DFT results

1. 3C-SiC (space group F4̄3m, no. 216), F at an interstitial site: DD-RSH-CAM (remark: this charge state isn't settled) distance from the F atom to its nearest neighbour, C (charge +1) 1.49 Å, distance from the F atom to its nearest neighbour, Si (charge -1) 1.87 Å